First-principles data

Cl atom elimination from CFCl3 upon gas-phase electron capture to leave the CFCl2⁻ anion was studied in r2SCAN-D4//ωB97X-D3(BJ) (remark: not checked against measurements), where its 0 K thermochemical threshold energy equals 1.10 eV. the I⁻ + SiHBrI⁺ ion-pair channel of gas-phase SiHBrI2 under electron impact was studied in PBE0-D3(BJ)//ωB97X-D3(BJ) (remark: not checked against measurements), where its 0 K thermochemical threshold energy equals 7.59 eV. Within PBE0-D3(BJ)//ωB97X-D3(BJ), the gas-phase dissociative ionization e⁻ + YCl2(OEt) → YCl(OEt) + Cl⁺ + 2 e⁻ (remark: not checked against measurements) is found to have a 0 K thermochemical threshold energy of 18.18 eV. electron-impact cracking of FeF2(CO)2 gas to FeF(CO)2⁺ + F + 2e⁻ was studied in B2GP-PLYP-D3(BJ)//ωB97X-D3(BJ) (remark: not checked against measurements), where its 0 K thermochemical threshold energy equals 12.10 eV. the gas-phase ion-pair formation e⁻ + RuClBr2 → RuBr2⁺ + Cl⁻ + e⁻ was studied in B2GP-PLYP-D3(BJ)//ωB97X-D3(BJ) (remark: not checked against measurements; a ground state's spin is unsure), where its 0 K thermochemical threshold energy equals 8.28 eV. Within PBE0-D3(BJ)//ωB97X-D3(BJ), the gas-phase electron-impact dissociative ionization C2H5I + e⁻ → H⁺ + CH3CHI + 2e⁻ (parent molecule: iodoethane) is found to have a 0 K thermochemical threshold energy of 17.64 eV. Within CCSD(T)//ωB97X-D3(BJ), the gas-phase dissociative ionization e⁻ + [GaH3]2 → GaH3⁺ (as loosely held pieces) + GaH3 + 2 e⁻ (remark: not checked against measurements) is found to have a 0 K thermochemical threshold energy of 11.33 eV. Within PBE0-D3(BJ)//ωB97X-D3(BJ), the gas-phase dissociative ionization e⁻ + SF2Cl → SF2 + Cl⁺ + 2 e⁻ (remark: not checked against measurements) is found to have a 0 K thermochemical threshold energy of 14.33 eV. Within PBE0-D3(BJ)//ωB97X-D3(BJ), the loss of I⁻ from TeHI on gas-phase electron attachment to leave neutral TeH (remark: not checked against measurements) is found to have a 0 K thermochemical threshold energy of -1.32 eV. Within ωB97M-V//ωB97X-D3(BJ), the O⁻ + CrOI2⁺ ion-pair channel of gas-phase CrO2I2 under electron impact (remark: not checked against measurements; unsure, as CCSD(T) disagrees; the double hybrid and the other functionals disagree; a ground state's spin is unsure; spin-contaminated) is found to have a 0 K thermochemical threshold energy of 11.63 eV. Within PBE0-D3(BJ)//ωB97X-D3(BJ), the gas-phase dissociative ionization e⁻ + Mo(NtBu)2(NMe2) → Mo(NtBu)2 + NMe2⁺ + 2 e⁻ (remark: not checked against measurements; a ground state's spin is unsure; the ion is taken intact, though it has a lower isomer) is found to have a 0 K thermochemical threshold energy of 12.23 eV. Within r2SCAN-D4//ωB97X-D3(BJ), the gas-phase ion-pair formation e⁻ + Ti(CF3)Cl3 → TiCl3⁻ + CF3⁺ + e⁻ (remark: not checked against measurements) is found to have a 0 K thermochemical threshold energy of 9.40 eV. Within PBE0-D3(BJ)//ωB97X-D3(BJ), the process NiS(g) + e⁻ → Ni(g) + S⁺(g) + 2e⁻ (remark: not checked against measurements) is found to have a 0 K thermochemical threshold energy of 13.75 eV. Within PBE0-D3(BJ)//ωB97X-D3(BJ), the gas-phase dissociative ionization e⁻ + SnFCl2 → SnCl2⁺ + F + 2 e⁻ (remark: not checked against measurements) is found to have a 0 K thermochemical threshold energy of 12.68 eV. Within ωB97M-V//ωB97X-D3(BJ), the loss of H⁻ from GeH2(GeH3) on gas-phase electron attachment to leave neutral GeH(GeH3) (remark: not checked against measurements) is found to have a 0 K thermochemical threshold energy of 1.66 eV. Cl atom elimination from SnClBr2 upon gas-phase electron capture to leave the SnBr2⁻ anion was studied in CCSD(T)//ωB97X-D3(BJ) (remark: not checked against measurements), where its 0 K thermochemical threshold energy equals 0.15 eV. electron-impact cracking of InCl2I gas to InClI⁺ + Cl + 2e⁻ was studied in r2SCAN-D4//ωB97X-D3(BJ) (remark: not checked against measurements), where its 0 K thermochemical threshold energy equals 11.40 eV. Within ωB97M-V//ωB97X-D3(BJ), Cl atom elimination from CrO2Cl upon gas-phase electron capture to leave the CrO2⁻ anion (remark: not checked against measurements; the double hybrid and the other functionals disagree) is found to have a 0 K thermochemical threshold energy of 0.97 eV. the gas-phase dissociative ionization e⁻ + TiCl3(SMe) → TiCl3⁺ + SMe + 2 e⁻ was studied in PBE0-D3(BJ)//ωB97X-D3(BJ) (remark: not checked against measurements), where its 0 K thermochemical threshold energy equals 11.59 eV. Within r2SCAN-D4//ωB97X-D3(BJ), the gas-phase dissociative electron attachment e⁻ + Al(C5Me5) → Al⁻ + C5Me5 (remark: not checked against measurements) is found to have a 0 K thermochemical threshold energy of 3.07 eV. Within r2SCAN-D4//ωB97X-D3(BJ), H atom elimination from SiHF2I upon gas-phase electron capture to leave the SiF2I⁻ anion (remark: not checked against measurements) is found to have a 0 K thermochemical threshold energy of 1.08 eV. Within B2GP-PLYP-D3(BJ)//ωB97X-D3(BJ), gas-phase SbH2⁺ production via e⁻ + SbH2(SH) → SbH2⁺ + SH + 2e⁻ (remark: not checked against measurements) is found to have a 0 K thermochemical threshold energy of 11.08 eV. Within ωB97M-V//ωB97X-D3(BJ), the gas-phase dissociative electron attachment e⁻ + ZrEtCl3 → ZrEtCl2 + Cl⁻ (remark: not checked against measurements) is found to have a 0 K thermochemical threshold energy of 1.48 eV. Within CCSD(T)//ωB97X-D3(BJ), the gas-phase dissociative ionization e⁻ + AsMe → As + CH3⁺ + 2 e⁻ (remark: not checked against measurements) is found to have a 0 K thermochemical threshold energy of 12.06 eV. Within r2SCAN-D4//ωB97X-D3(BJ), the gas-phase ion-pair formation e⁻ + ScHCl2 → ScHCl⁺ + Cl⁻ + e⁻ (remark: not checked against measurements) is found to have a 0 K thermochemical threshold energy of 8.55 eV. the gas-phase ion-pair formation e⁻ + BMe(NMe3) → B(NMe3)⁺ + CH3⁻ + e⁻ was studied in CCSD(T)//ωB97X-D3(BJ) (remark: not checked against measurements), where its 0 K thermochemical threshold energy equals 8.59 eV. O atom elimination from IrOF2 upon gas-phase electron capture to leave the IrF2⁻ anion was studied in B2GP-PLYP-D3(BJ)//ωB97X-D3(BJ) (remark: not checked against measurements), where its 0 K thermochemical threshold energy equals 1.70 eV. Within r2SCAN-D4//ωB97X-D3(BJ), the gas-phase dissociative ionization e⁻ + Al(allyl)Me2 → Al(allyl)Me + CH3⁺ + 2 e⁻ (remark: not checked against measurements) is found to have a 0 K thermochemical threshold energy of 13.17 eV. Within PBE0-D3(BJ)//ωB97X-D3(BJ), the electron-induced cleavage of a free Mn(CO)4 molecule into neutral Mn(CO)3, the CO⁺ fragment ion and 2 outgoing electrons (remark: not checked against measurements; the double hybrid and the other functionals disagree; a ground state's spin is unsure) is found to have a 0 K thermochemical threshold energy of 15.26 eV. the gas-phase dissociative electron attachment e⁻ + CoI(CO)2 → CoI(CO)⁻ + CO was studied in ωB97M-V//ωB97X-D3(BJ) (remark: not checked against measurements; spin-contaminated), where its 0 K thermochemical threshold energy equals -0.85 eV. the gas-phase dissociative electron attachment e⁻ + SnMe3(NSi2H6) → SnMe3⁻ + NSi2H6 was studied in r2SCAN-D4//ωB97X-D3(BJ) (remark: not checked against measurements), where its 0 K thermochemical threshold energy equals 1.96 eV. the gas-phase dissociative ionization e⁻ + SiMe3(SMe) → SiMe3⁺ + SMe + 2 e⁻ was studied in r2SCAN-D4//ωB97X-D3(BJ) (remark: not checked against measurements), where its 0 K thermochemical threshold energy equals 9.94 eV.